Calculated properties

We ran r2SCAN + one-dimensional multiphonon theory with HSE06 coupling on Sb on La's site in hexagonal La2O3 in P-3m1 (net spin 0 μB at charge +2 and 1 μB at charge +1, in a metastable form at charge +2) (remark: one charge is never the lowest (negative U); from an extrapolated curve; other routes probably dominate; such values missed their lab check badly, and real capture can be far faster) and found that its electron-capture cross section of the +2 charge state at 300 K, direct multiphonon process is 3.7e-20 cm².
When Gd on Si's site in 3C-SiC in F-43m (charge -1) is calculated with r2SCAN + T-matrix (remark: not checked against measurements; the defect's scattering is probably a little low; a charged defect's resonance can depend on the cell's size), the lowest frequency of resonant phonon scattering, identified from phase shifts, sharp or broad is 3.3 THz.
When the removal of one surface atom as SiF4(g) on Br-capped Si(100)-(2×1) dimer surface, one Br per dimer atom, after F substitution of 3.4 Br per square nanometre (in-plane supercell area: 1.18 nm2) is calculated with r2SCAN+rVV10 (remark: not checked against measurements; an upper bound), the removal energy at the easiest site found, with any ligands taken from the surface is 4.53 eV.
We ran HSE on Y on a lattice site in diamond (C) (charge 0, spin 1/2, about Cs symmetry, nucleus: Y with 12 C at 1.94 to 2.65 Å, part of the defect, 1.94 Å from the atom with the most spin) (remark: hardly checked against measurements for such a metal; the orbital term is left out, and may be large; the isotropic part lacks core polarization) and found that its ⁸⁹Y Fermi contact coupling a_iso is 10.4 MHz and its anisotropic ⁸⁹Y hyperfine parameter b (A∥ = a + 2b) is -22.6 MHz.
We ran ωB97M-V with measured sublimation enthalpies on the nickel film growth reaction Ni(CH₂CHCH₂)₂(g) + 12 N₂O(g) → Ni(s) + 6 CO₂(g) + 5 H₂(g) + 12 N₂(g) (remark: this method missed its lab check) and found that its ΔHr at 298 K is -37.55 eV.
We ran r2SCAN+rVV10 on rescaled rev-vdW-DF2 geometries on subsurface P_i in ZrSi₂(021) (Si termination) (c < a < b axes, P loading 1.6 atoms/nm², preferred subsurface site, depth 0–2.58 Å) (remark: the same calculation in rev-vdW-DF2 missed its lab check on pure metals; a whole plane shifted sideways, so it may depend on the slab's size; metastable, as a structure with a displaced host atom lies over 1 eV lower) and found that its energy change on absorbing one phosphorus atom from PH₃ gas, leaving 3/2 H₂ in the gas phase (negative if energy is released) is 2.38 eV and its energy relative to the P adatom is 3.84 eV.
We ran PBEsol ΔSCF on r2SCAN+rVV10 geometries on a C atom (bonded to 3 H and C) of intact adsorbed HexSH on ZrO₂(-111) (monoclinic, hydroxylated, bridging OH at 4.5 nm⁻²) (coverage = 0.75/nm2) (remark: its lab check passed, but had no case like this; at best metastable, as a reacted form is lower) and found that its EB(C 1s) (adsorbate-free surface E_vac = 0, calibrated to one experimental line) is 289.47 eV.
When a Nb atom occupying a Sc lattice site in cubic Sc₂O₃ in Ia-3 (substitutional site 8a, coordination number 6 with O ligands, mean bond length at the site 2.12 Å) is calculated with r²SCAN, the shortest Nb–O bond length, q = -2 is 2.18 angstrom and the displacement of Nb from the lattice site in charge state -2 is 0.32 angstrom.
When the reaction Si2H6* → SiH3SiH2* + H* on Si-terminated MnP-type RhSi(011) (axes b < a < c) precovered with 4.4 CH2CHCH2 per nm² (periodic surface cell of 1.58 square nanometres) is calculated with harmonic transition-state theory on optB88-vdW//rev-vdW-DF2 (remark: the same calculation in rev-vdW-DF2 missed its lab check on clean surfaces' barriers; the barrier may be too high, as the path starts above the reactants' lowest state; the layer rearranges into a higher form than its reference, and a lower one may exist; the saddle is mainly another motion than the bond's breaking), the log10 of the reactive sticking probability at 300 °C, assuming no blocking by the layer is -10.5.
We ran LAK on r2SCAN geometries on an O atom (bonded to 3 In and 1 Zn; 3.24 Å from the defect) at interstitial H (charge +1; as a hydroxyl; nearest metals Zn at 2.4 Å, Zn at 2.4 Å, Zn at 2.6 Å, Zn at 2.6 Å and In at 2.7 Å) in a-InZnO (In:Zn = 1:5) (remark: such values missed their lab check; a learned potential made the glass) and found that its ¹⁷O quadrupole coupling C_Q (eQV_zz/h) is 1.54 MHz.
We ran optB86b-vdW on a bilayer of GaSe-type In2SSe (S-In-In-Se from the bottom) in AbbA CaaC stacking (stacking order: bottom → top, anions: uppercase) (remark: not checked against measurements; sensitive to the choice of valence shells) and found that its relative energy with respect to AbbA BccB stacking is 2.91 meV per unit cell and its vertical distance between the nearest atomic planes of adjacent layers is 2.993 angstrom.
When a Ga atom (bonded to 4 O at 1.79 to 1.92 Å) in a-InGaO (In:Ga = 1:2) (defect-free quenched configuration #4) is calculated with r²SCAN (remark: such values missed their lab check; a learned potential made the glass), the quadrupole interaction constant C_Q of the ⁷¹Ga nucleus is -24.2 MHz and the quadrupole asymmetry parameter η is 0.54.
We ran GGA-PBEsol on the band of the antisymmetric Si-O stretch of O bonded to two Si (one mode per cell) at the reacting site after the step O-H* + SiMe3(NMe2) → O-SiMe3* + HNMe2 on (0001) surface of β-Si₃N₄ bearing 6.0 OH and 6.0 NH per square nanometer (slab model with a cell area of 1.5 nm²) (remark: the product may have lower forms) and found that its average length of the bonds undergoing the stretching vibration is 1.653 angstrom.
When interstitial Ta in Al8SbAs7 in F-43m (an ordered alloy, in the growth that favours it most, with chemical potentials relative to the elements of -0.38 eV for Ta) is calculated with r2SCAN with HSE06 band edges (remark: a lower state may be missing; not checked against measurements), the E_f(q = +2, EF = E_VBM) is 1.98 eV, the E_f(q = +1, EF = E_VBM) is 2.88 eV, the E_f(q = 0, EF = E_VBM) is 4.25 eV, the E_f(q = -1, EF = E_VBM) is 6.21 eV and the defect formation energy E^f for a mid-gap Fermi level is 3.64 eV.
We ran PBEsol on HSE06 geometries on a Si atom occupying an Y lattice site in cubic Y₂O₃ (charge +2, spin 1/2, on the Y site with 6 O at a mean 2.28 Å, about C1 symmetry, nucleus: Y with 6 O at 2.19 to 2.43 Å, 2.31 Å from the atom with the most spin) and found that its spin density integrated over the atom's Voronoi cell is -0.005 electrons.
When the Al–C complex, with Al substituting for Si and C sitting off-center in the Ni vacancy, in NiSi in Pnma (MnP-type structure, 96-site supercell, pair separation 4.13 Å, ideal site separation 3.48 Å, 1 shared host neighbour(s), C coordinated by 4 Si and 1 Ni) is calculated with r²SCAN (remark: not checked against measurements; may include binding to the vacancy beside C; the interaction reaches far, so further shells and periodic images may matter), the binding energy (positive for attraction) is 0.094 eV.